Within DFT-r2SCAN, Lu_Si–V_Si defect complex in LuSi [#63] (remark: not checked against measurements) is found to have a migration volume for diffusion along [100] of 19.6 Å³, a Vineyard attempt frequency along a of 4.0 THz and an imaginary mode frequency at the transition state (absolute value), hop along a of 1.7 THz.
The v_Al defect in LiAl3 [#221] was studied in DFT-r2SCAN (remark: not checked against measurements; its lowest form is Li vacancy plus Li on Al's site), where its migration volume ΔV_m equals 2.9 Å³, its ν_0 (Vineyard) equals 8.2 THz and its magnitude of the imaginary frequency at the saddle point equals 3.4 THz.
The v_Si defect in LaSi2 [#141] was studied in DFT-r2SCAN (remark: not checked against measurements), where its migration volume along c equals -3.6 Å³, its Vineyard attempt frequency along c equals 85 THz and its modulus of the saddle-point imaginary phonon frequency for c-axis migration equals 4.7 THz.
Within DFT-r2SCAN, interstitial Al in Al4Ca [I4/mmm] (remark: not checked against measurements) is found to have a migration volume along c of 2.1 Å³, a Vineyard attempt frequency along c of 8.0 THz and a modulus of the saddle-point imaginary phonon frequency for c-axis migration of 1.8 THz.
W on Al's site paired with one Al vacancy in Al5W [P6322] was studied in DFT-r2SCAN (remark: not checked against measurements; a lower path may exist), where its migration volume along c equals 0.7 Å³, its Vineyard attempt frequency along c equals 6.0 THz and its modulus of the saddle-point imaginary phonon frequency for c-axis migration equals 1.7 THz.
Within DFT-r2SCAN, the v_Re defect in AlRe2 [#139] (remark: not checked against measurements; the path's top is no true saddle, so the barrier is a little low) is found to have a migration volume along c of 1.4 Å³, a Vineyard attempt frequency along c of 88 THz and a modulus of the saddle-point imaginary phonon frequency for c-axis migration of 2.0 THz.
Within DFT-r2SCAN, the Al_i defect in ScAl3 [#221] (remark: not checked against measurements; no saddle was resolved above the path's highest minimum; the saddle point is unconfirmed) is found to have a migration volume ΔV_m of 0.0 Å³, a ν_0 (Vineyard) of 0.42 THz and a magnitude of the imaginary frequency at the saddle point of 0.4 THz.
Within DFT-r2SCAN, Ru_Si–V_Si defect complex in Ru2Si [#62] (remark: not checked against measurements; its lowest form is Ru vacancy plus 2 × Ru on Si's site; a lower path may exist) is found to have a migration volume for diffusion along [100] of 6.9 Å³, a Vineyard attempt frequency along a of 150 THz and an imaginary mode frequency at the transition state (absolute value), hop along a of 5.4 THz.
Within DFT-r2SCAN, the Mo_i defect in MoAl5 [#167] (remark: not checked against measurements; its lowest form is Mo on Al's site plus Al interstitial; a lower path may exist) is found to have an in-plane migration volume ΔV_m (basal plane) of 5.5 Å³, an in-plane attempt frequency ν* (Vineyard), basal plane of 6.0 THz and a magnitude of the imaginary frequency at the saddle point for basal-plane migration of 2.8 THz.
Within DFT-r2SCAN, the v_Ti defect in TiAl2 [#65] (with lattice parameters ordered a < b) (remark: not checked against measurements; a lower path may exist; uses lower magnetic states in which it wasn't relaxed) is found to have a migration volume along c of 6.6 Å³, a Vineyard attempt frequency along c of 120 THz and a modulus of the saddle-point imaginary phonon frequency for c-axis migration of 3.7 THz.
Within DFT-r2SCAN, the v_Cu defect in AlCu3 [#59] (with lattice parameters ordered a < b) (remark: not checked against measurements) is found to have a migration volume ΔV_m along [010] of 2.2 Å³, a Vineyard prefactor for migration along b of 7.4 THz and a magnitude of the imaginary frequency at the saddle point along b of 2.6 THz.
Within DFT-r2SCAN, interstitial Al in Al3Zr [I4/mmm] (D023 structure) (remark: not checked against measurements; a lower path may exist) is found to have a migration volume along c of 6.7 Å³, a Vineyard attempt frequency along c of 2.4 THz and a modulus of the saddle-point imaginary phonon frequency for c-axis migration of 3.5 THz.
Al vacancy in Cu2Al3 [P-3m1] was studied in DFT-r2SCAN (remark: not checked against measurements; its lowest form is Cu vacancy plus Cu on Al's site), where its in-plane migration volume ΔV_m (basal plane) equals 5.8 Å³, its in-plane attempt frequency ν* (Vineyard), basal plane equals 1.4 THz and its magnitude of the imaginary frequency at the saddle point for basal-plane migration equals 2.3 THz.
The v_Al defect in Al2Au [#225] was studied in DFT-r2SCAN (remark: not checked against measurements), where its migration volume ΔV_m equals 3.7 Å³, its ν_0 (Vineyard) equals 31 THz and its magnitude of the imaginary frequency at the saddle point equals 3.5 THz.
Within DFT-r2SCAN, Pt-Al divacancy in Pt2Al3 [P-3m1] (remark: not checked against measurements; a lower path may exist) is found to have an in-plane migration volume ΔV_m (basal plane) of -6.1 Å³, an in-plane attempt frequency ν* (Vineyard), basal plane of 950 THz and a magnitude of the imaginary frequency at the saddle point for basal-plane migration of 2.2 THz.
Rh-Si divacancy in RhSi [P213] was studied in DFT-r2SCAN (remark: not checked against measurements; a lower path may exist), where its migration volume ΔV_m equals -1.1 Å³, its ν_0 (Vineyard) equals 53 THz and its magnitude of the imaginary frequency at the saddle point equals 3.3 THz.